Computed values

Within r2SCAN+rVV10, a film of P3̄m1 TiTe₂(0001) on Pnma NiSi(011) is found to have a work of separation of 0.830 J/m², a shortest distance across of 2.58 Å and a contact potential of 0.240 eV.
Within r²SCAN, Rh3Si on amorphous HfO2 (remark: a learned potential made the glass) is found to have a work function of the parted electrode of 4.59 eV and a unrelaxed work of separation of 1.56 J/m².
a film of Pm3̄m VTc(111) on Pm3̄m ErMg(110), fit 2 was studied in r2SCAN+rVV10, where its work of separation equals 3.53 J/m², its shortest distance across equals 2.52 Å and its contact potential equals 0.374 eV.
Within r2SCAN+rVV10, a film of Fm3̄m Au(110) on Ia3̄ Lu₂O₃(110) is found to have a shortest distance across of 2.25 Å and an interface dipole of 1.71 eV.
C2/c Cu6Sn5(001) on Fm-3m SrO(100) was studied in r2SCAN+rVV10, where its shortest distance across equals 1.95 Å and its interface dipole equals 2.56 eV.
Within r2SCAN+rVV10 with HSE06 band edges, Pnma GeSe(100)/P6₃/m Ba₄Ta₂O₉(0001) is found to have a valence offset (film less substrate) of -0.163 eV and a conduction offset (film less substrate) of -4.43 eV.
Within r2SCAN+rVV10 with HSE06 band edges, Cmcm AgCuS(010)/Pm3̄m RbGeI₃(110) is found to have a valence offset (film less substrate) of -0.000832 eV and a conduction offset (film less substrate) of 0.770 eV.
Within r2SCAN+rVV10, a film of Fm3̄m Au(100) on Fm3̄m CaS(100) (remark: this method failed a lab check: work of separation) is found to have a work of separation of 0.945 J/m².
a film of Fm3̄m Cu(111) on P6₃/mmc BaAgSb(0001) was studied in r2SCAN+rVV10 (remark: this method failed a lab check: work of separation), where its work of separation equals 0.821 J/m².
a film of Cmcm SrSn(010) on Cmcm NiB(010), fit 2 was studied in r2SCAN+rVV10, where its work of separation equals 1.33 J/m², its shortest distance across equals 2.51 Å and its contact potential equals -3.13 eV.
LiNi₄Cd₈ [I4/mmm] was studied in r²SCAN, where its net magnetic moment equals 0.0 μB/atom.
a film of Re on GaP(110) was studied in r²SCAN, where its interface energy equals 1.27 J/m².
Within HSE06 with r2SCAN's spin-orbit shift, a SrFI/MoSSe heterobilayer is found to have a theoretical lower sheet's gap of 1.94 eV and a theoretical upper sheet's gap of 5.42 eV.
Pm-3m PbTiO3(100) on I41/amd TiO2(112) was studied in r2SCAN+rVV10 with HSE06 band edges, where its valence offset (film less substrate) equals 2.83 eV and its conduction offset (film less substrate) equals 1.95 eV.
the NdAu₂Al₂ (103) surface [P4/nmm] was studied in r²SCAN, where its work function equals 4.0 eV.
R3̄m GeSb₂Te₄(0001)/I4̄2d CuBSe₂(110) was studied in r2SCAN+rVV10 with HSE06 band edges, where its valence offset (film less substrate) equals 0.914 eV and its conduction offset (film less substrate) equals -1.20 eV.